Simulation summary

[DFT (r2SCAN)] Ti3V2Zn [P4/mmm, no. 123]: volume = 16 Å³ per atom
[r2SCAN+rVV10] NaSrTmCl6 [P-31c, no. 163]: volume = 28 Å³ per atom
[r2SCAN+rVV10] Ag(PF6)2 [P-1]: volume = 12 Å³ per atom
[r2SCAN+rVV10] CsAgThTe3 [Cmcm, no. 63]: volume = 37 Å³ per atom